Calculated properties

Calculations on an O atom (neighbours Ga at 1.80 Å (which has 3 O), Zn at 1.98 Å (5 O), Zn at 1.98 Å (5 O); 2.04 Å from the defect) at an O vacancy holding one H (charge 0; as H on metal; the missing O was bonded to 2 Ga and 1 Zn; nearest metals Ga at 1.6 Å, Ga at 1.8 Å, Zn at 2.1 Å, Ga at 3.2 Å and Ga at 3.3 Å) in non-crystalline Ga-Zn oxide of metal composition Ga:Zn = 2:1 with HSE06 on r²SCAN geometries (remark: not checked against measurements; a learned potential made the glass; this form is never the stable one in HSE06) yield a ¹⁷O isotropic hyperfine coupling constant of -24.0 MHz, a principal ¹⁷O HFCC (smallest in magnitude) of -10.5 MHz, a ¹⁷O hyperfine tensor eigenvalue of second-largest magnitude of -10.8 MHz and a principal value of A(¹⁷O) with the largest magnitude of -50.9 MHz. With r2SCAN, we obtain for a pair made of Ga-site Al and an O self-interstitial (Al_Ga–O_i) in IGZO (P2/m) (Ga and Zn ordered in rows, charge +1, C1 but nearly Cs symmetry, local vibrational mode: the highest of 3, mainly a stretch of O-O) (remark: its lab check passed, but had no case like this; a nearby empty level may soften the modes too much) a ν_harm(¹⁸O) − ν_harm(¹⁶O) for isotopic substitution of the defect O of -29.8 1/cm and a harmonic mode shift Δν upon ¹⁸O labeling of one ¹⁶O site 1.34 Å away from the defect O of -30.1 1/cm. Calculations on the Cl_O defect in a-Ga-Zn-O (Ga/Zn = 1/2) (parent site O, CN = 4: Ga (1.89 Å), Zn (1.96, 2.01, 2.02 Å)) with HSE06 (remark: a learned potential made the glass; not checked against measurements; one site in one model) yield an energy change on filling the oxygen vacancy from ½Cl2 (charge 0 before and +1 after, Fermi level at the conduction band edge, negative if favourable) of -1.84 eV and an energy change on filling the oxygen vacancy from ½Cl2 (charge +2 before and +1 after, Fermi level at the conduction band edge, negative if favourable) of -2.38 eV. With ωB97M-V//PBE0-D3(BJ), we obtain for gaseous ReCp(CO)2(NCMe) (NCMe: acetonitrile) a ground-state spin multiplicity, M = 2S + 1 of 1. Calculations on Ti–Si vacancy pair in titanium disilicide (Fddd) (a < b < c) with RPBE (remark: the same calculation in r2SCAN missed its lab check on diffusion in compounds) yield an effective energy of formation of the defect at 300 °C, stoichiometric crystal of 4.16 eV. With transition-state theory with Eckart tunneling on ωB97M-V//ωB97X-D3(BJ), we obtain for the gas-phase ligand exchange ScCp3 + Al(CH3)3 → Sc(CH3)Cp2 + Al(CH3)2Cp (remark: not checked against measurements; overstated, as the saddle lies below the reactants) a log10 rate constant (cm3 molecule-1 s-1, 100 °C, high-P limit) of -14.8, a log10 rate constant (cm3 molecule-1 s-1, 200 °C, high-P limit) of -14.6, a log10 rate constant (cm3 molecule-1 s-1, 300 °C, high-P limit) of -14.6 and a log10 rate constant (cm3 molecule-1 s-1, 400 °C, high-P limit) of -14.5. Calculations on the reaction NH2* + H2S → SH* + NH3 (surface group's replacement) on β-phase Si3N4(10-10) with surface group densities of 4.5 nm⁻² (NH2) and 4.5 nm⁻² (NH) (lateral cell area of 1.32 nm²) with transition-state theory on r²SCAN+rVV10 (remark: not checked against measurements) yield a log10 of the reaction rate per free site in s⁻¹ from the gas at 1 Torr and 100 °C of -7.1, a log10 of the reaction rate per free site in s⁻¹ from the gas at 1 Torr and 200 °C of -5.3, a log10 of the reaction rate per free site in s⁻¹ from the gas at 1 Torr and 300 °C of -4.1, a log10 of the reaction rate per free site in s⁻¹ from the gas at 1 Torr and 400 °C of -3.2, a log10[k(100 °C)/s⁻¹], starting from an intermediate of -1.8 and a log10[k(200 °C)/s⁻¹], starting from an intermediate of 1.1. Calculations on H2S/Si(111)-(2×2) adatom/rest-atom reconstruction (bare) (0.65 intact molecules per nm²) with ωB97M-V//r²SCAN+rVV10 (remark: the same calculation in r2SCAN+rVV10 missed its lab check; at best metastable, as a reacted form is lower in r2SCAN+rVV10) yield an adsorption energy E_ads (negative = exothermic) of -0.40 eV. Calculations on N-site C (C_N) in 2H-aluminum nitride (Q = +1, S = 1, ~C1) with PBEsol on HSE06 geometries yield a N↑ − N↓ summed over all Al atoms of 0.23 electrons, a N↑ − N↓ summed over all C atoms of 1.06 electrons and a N↑ − N↓ summed over all N atoms of 0.71 electrons. Calculations on the reaction Ge2H6(g) → GeH3* + GeH3* (dissociative adsorption; GeH3 goes to the Si atom and GeH3 to the Ge atom) at two bonded surface atoms (bare Si and bare Ge) on otherwise H-terminated Si(110) (lateral cell area of 1.25 nm²) with HSE06-D3(BJ)//r²SCAN+rVV10 with a ωB97M-V cluster correction (remark: not checked against measurements) yield an adsorption energy prior to reaction, negative for binding of -0.59 eV. With LDA, we obtain for calcium-doped HfO2, monoclinic P21/c polymorph, 6.25% cation-site substitution, 3.12% of O sites vacant as compensation (σ = 0, single SQS configuration, Hf30Ca2O62) (remark: not checked against measurements) a smallest of the three pseudocubic lattice parameters of 5.077 Å, an intermediate axis length of the pseudocubic unit cell of 5.135 Å and a longest pseudocubic lattice constant of 5.244 Å. Calculations on SiH2F adsorbed on Ir(111) with rev-vdW-DF2 (remark: this method missed its lab check) yield a formation energy relative to HF(g), SiH4(g) and H2(g) of -2.34 eV.